Calculated properties

Q: What does PBEsol give for Ru$_{3}$Ir$_{2}$Ni$_{2}$ in R$\bar{3}$m (-1% (10$\bar{1}$0) biaxial strain)?
A: The average volume per atom is 13 A^3/atom.